RhCo₄Ni (Cm, monoclinic), under biaxial strain of +2% in the (001) plane by PBE => density of states within about 0.2 eV of the Fermi energy 1.040 states/eV per atom, spin polarization ratio near the Fermi energy -59.00 %, maximum local spin moment 1.765 μ_B, strain energy per atom 8.755 meV atom⁻¹, half-trace of the in-plane stress tensor (compression negative) 5.827 GPa
AgTaNbMo3 (Cmm2) by revPBE => density of states within about 0.2 eV of the Fermi energy 0.775 states/eV per atom
CuInAsCl (I212121) by LDA (remark: doubtful) => density of states within about 0.2 eV of the Fermi energy 0.022 states/eV per atom
Ti6GaSb (P-6m2) by LDA (VWN) => density of states within about 0.2 eV of the Fermi energy 1.036 states/eV per atom
WPb₂ (P6₂22, hexagonal) by PBEsol => density of states within about 0.2 eV of the Fermi energy 0.690 states/eV per atom
GeVCSn (P3m1) by r2SCAN+rVV10 (remark: not the ground state) => density of states within about 0.2 eV of the Fermi energy 0.566 states/eV per atom, Fermi-surface average of vF 3.370 10⁵ m/s, spin polarization ratio near the Fermi energy 21.91 %, maximum local spin moment 1.553 μ_B
AgAsO2 (P4mm) by LDA (remark: doubtful) => density of states within about 0.2 eV of the Fermi energy 0.149 states/eV per atom
C16 Zr₂Fe, uniaxially strained by +1.5% along [100], zero transverse strain by SCAN => density of states within about 0.2 eV of the Fermi energy 0.877 states/eV per atom
Mo (Im-3m), at 20 GPa by TPSS => density of states within about 0.2 eV of the Fermi energy 0.598 states/eV per atom, Fermi-surface average of vF 8.463 10⁵ m/s
LiCdSn (P6₃/mmc, hexagonal), with the lattice vectors of LiMgSn by WC (remark: doubtful) => density of states within about 0.2 eV of the Fermi energy 0.443 states/eV per atom
Ti₃MoN₂ (Imm2, orthorhombic), under biaxial strain of -3% in the (100) plane by LDA (remark: doubtful: the average over energy may be far from the value at the Fermi level itself, and can even change the other way) => density of states within about 0.2 eV of the Fermi energy 0.673 states/eV per atom
WMoN₂ (Pmm2, orthorhombic), +3% (001) biaxial strain, out-of-plane dimension fixed by PBE => density of states within about 0.2 eV of the Fermi energy 0.563 states/eV per atom, Fermi-surface average of vF 4.941 10⁵ m/s, strain energy per atom 47.56 meV atom⁻¹, half-trace of the in-plane stress tensor (compression negative) 22.87 GPa
IrCo₃Si₄ (Pm, monoclinic) by r2SCAN => density of states within about 0.2 eV of the Fermi energy 0.281 states/eV per atom, spin polarization ratio near the Fermi energy -19.00 %, maximum local spin moment 0.573 μ_B
BaSb₂ (P2₁/m, monoclinic), +3% [010] uniaxial strain by r2SCAN (remark: doubtful) => density of states within about 0.2 eV of the Fermi energy 0.138 states/eV per atom
tetragonal WSi₂ (I4/mmm, tetragonal), -1.5% (100) biaxial strain, out-of-plane dimension fixed by PBEsol => density of states within about 0.2 eV of the Fermi energy 0.081 states/eV per atom, strain energy per atom 12.22 meV atom⁻¹, half-trace of the in-plane stress tensor (compression negative) -9.759 GPa
TiTaW₆ (Pmmm, orthorhombic), +1.6% (001) biaxial strain, out-of-plane dimension fixed by PBEsol => density of states within about 0.2 eV of the Fermi energy 0.521 states/eV per atom, strain energy per atom 15.28 meV atom⁻¹, half-trace of the in-plane stress tensor (compression negative) 9.656 GPa
FeCo₂Ni (P4/mmm, tetragonal) by r2SCAN => density of states within about 0.2 eV of the Fermi energy 0.693 states/eV per atom, Fermi-surface average of vF 4.101 10⁵ m/s, spin polarization ratio near the Fermi energy -64.09 %, maximum local spin moment 2.910 μ_B
NbReS₄ (R3m, rhombohedral), at 1.5 gigapascals by LDA => density of states within about 0.2 eV of the Fermi energy 0.640 states/eV per atom, maximum local spin moment 0.000 μ_B
PdFe (Pm3̄m, cubic), with the lattice vectors of CoFe by PBE => density of states within about 0.2 eV of the Fermi energy 1.282 states/eV per atom, Fermi-surface average of vF 3.129 10⁵ m/s, spin polarization ratio near the Fermi energy -83.84 %, maximum local spin moment 2.839 μ_B; vs expt.: unstrained PdFe (CuAu (L1_0) type, ordered, P4/mmm): ordered moment = 2.9 μB (for Fe, extrapolated to 0 K, neutron diffraction and magnetization)
HfTiN (Cmmm, orthorhombic) by rVV10 => density of states within about 0.2 eV of the Fermi energy 0.446 states/eV per atom
SnSi₃C₂Ge₂ (Cm, monoclinic) by PBEsol => density of states within about 0.2 eV of the Fermi energy 0.243 states/eV per atom
Ti3AlC (Pm-3m) by PBEsol => density of states within about 0.2 eV of the Fermi energy 0.575 states/eV per atom, direction-averaged Drude plasma frequency 3.107 eV, mean ρ0 × λ over crystal directions 15.90 10⁻¹⁶ Ω m²
WV₂ (Fd3̄m, cubic), with the lattice vectors of TaV₂ by r2SCAN => density of states within about 0.2 eV of the Fermi energy 0.522 states/eV per atom, Voigt–Reuss–Hill shear modulus 87.77 GPa, isotropic Young's modulus in the Voigt–Reuss–Hill (VRH) scheme 228.8 GPa, C11 318.7 GPa, C12 132.1 GPa, C44 84.25 GPa
CoNiGeSi (P2₁/m, monoclinic), under biaxial strain of -2% in the (010) plane by PBEsol => density of states within about 0.2 eV of the Fermi energy 0.344 states/eV per atom, strain energy per atom 3.700 meV atom⁻¹, half-trace of the in-plane stress tensor (compression negative) -2.046 GPa